Simulation summary

We ran r2SCAN on HfO2 (Pca2₁) doped with Ce at 12.5% of the cation sublattice ((001) film at -2% biaxial strain, one quasi-random Hf28Ce4O64 cell) (remark: not checked against measurements) and found that its mean static relative permittivity at constant strain is 22.6, its static dielectric constant normal to the film at fixed strain is 24.5, its ⟨ε∞⟩ is 5.02, its ε11^S (static, a = long axis) is 19.9, its εb at fixed strain (static) is 23.3 and its low-frequency dielectric constant along [001], the polar axis, at constant strain is 24.5.
When cation–anion codoped Pca2₁ ZrO2 (Sc on 6.25% of cation sites, H on 3.12% of anion sites) (stress-free, one quasi-random Zr30Sc2O62H2 cell) is calculated with LDA, the mean static relative permittivity at constant strain is 24.0, the ε11^S (static, a = long axis) is 20.7, the εb at fixed strain (static) is 25.6 and the low-frequency dielectric constant along [001], the polar axis, at constant strain is 25.6.
We ran HSE06 on tetragonal (P42/nmc) HfO2 with La on 12.5% of the cation sites and compensating vacancies on 3.12% of the O sites, with the dopants filling adjacent cation planes in turn, normal to the polar phase's c axis (stress-free, Hf28La4O62 cell) (remark: the same calculation in r2SCAN+rVV10 missed its lab check; the tetragonal cell is distorted, and is tetragonal only on average; the cell is held, and may deform if free) and found that its mean static relative permittivity at constant strain is 29.0, its minimum principal value of the static relative permittivity tensor at fixed strain is 23.2, its intermediate principal value of the clamped static dielectric tensor is 29.0 and its largest principal static dielectric constant at fixed strain is 34.9.
When tetragonal (P42/nmc) Hf0.5Zr0.5O2 with N on 3.12% of the anion sites and F on 3.12% of the anion sites (stress-free, one quasi-random Hf16Zr16O60N2F2 cell) is calculated with r2SCAN (remark: the same calculation in r2SCAN+rVV10 missed its lab check; the tetragonal cell is distorted, and is tetragonal only on average), the mean static relative permittivity at constant strain is 39.7, the minimum principal value of the static relative permittivity tensor at fixed strain is 19.4, the intermediate principal value of the clamped static dielectric tensor is 43.2 and the largest principal static dielectric constant at fixed strain is 56.4.
When monoclinic HfO2 (P21/c) alloyed with Sc and Mo at 6.25% and 3.12% of the metal sites, respectively (stress-free, one quasi-random Hf29Sc2MoO64 cell) is calculated with LDA, the mean static relative permittivity at constant strain is 18.2, the minimum principal value of the static relative permittivity tensor at fixed strain is 14.7, the intermediate principal value of the clamped static dielectric tensor is 18.9 and the largest principal static dielectric constant at fixed strain is 21.1.
When ZrO2:Zn (3.12 cat%) in the monoclinic P21/c phase with compensating V_O on 1.56% of sites (clamped to the polar phase's (001) plane at +2% biaxial strain, in its own lowest orientation, one quasi-random Zr31ZnO63 cell) is calculated with LDA (remark: not checked against measurements), the mean static relative permittivity at constant strain is 19.2, the static relative permittivity perpendicular to the film, strain fixed, long and twofold axes in-plane is 21.6, the ⟨ε∞⟩ is 5.22, the minimum principal value of the static relative permittivity tensor at fixed strain is 16.3, the intermediate principal value of the clamped static dielectric tensor is 19.6 and the largest principal static dielectric constant at fixed strain is 21.6.
We ran r2SCAN+rVV10 on polar orthorhombic HfO2 (space group 29) with cation-site Ho at 18.8% and compensating O vacancies on 4.69% of the O sublattice (stress-free, one quasi-random Hf26Ho6O61 cell) (remark: the polar phase is strongly distorted) and found that its mean static relative permittivity at constant strain is 24.6, its ε11^S (static, a = long axis) is 20.7, its εb at fixed strain (static) is 23.5 and its low-frequency dielectric constant along [001], the polar axis, at constant strain is 29.7.
When the Ruddlesden–Popper (RP) compound Sr4Hf3O10 ((001) film at 0% biaxial strain, space group P21/c, the ideal Ruddlesden-Popper cell's axes a ≤ b, single domain at 0 K and fixed strain) is calculated with PBEsol (remark: not checked against measurements; the Ruddlesden-Popper cell can't hold tilts that may lower it), the mean zero-frequency dielectric permittivity ε(0) is 26.3, the static dielectric constant perpendicular to the film is 20.2, the static κ along the a axis is 29.4, the static permittivity εb is 29.4 and the static permittivity εc is 20.2.
We ran PBEsol on tetragonal (P42/nmc) ZrO2 with V on 3.12% of the cation sites and N on 1.56% of the anion sites (stress-free, one quasi-random Zr31VO63N cell) (remark: the same calculation in r2SCAN+rVV10 missed its lab check) and found that its mean static relative permittivity at constant strain is 48.1, its minimum principal value of the static relative permittivity tensor at fixed strain is 20.7, its intermediate principal value of the clamped static dielectric tensor is 61.3 and its largest principal static dielectric constant at fixed strain is 62.2.
When P21/c monoclinic Hf0.5Zr0.5O2 with 12.5% Gd and 6.25% Si cation-site substitution and 3.12% compensating O-site vacancies (stress-free, one quasi-random Hf13Zr13Gd4Si2O62 cell) is calculated with HSE06, the mean static relative permittivity at constant strain is 17.6, the minimum principal value of the static relative permittivity tensor at fixed strain is 15.9, the intermediate principal value of the clamped static dielectric tensor is 17.9 and the largest principal static dielectric constant at fixed strain is 19.1.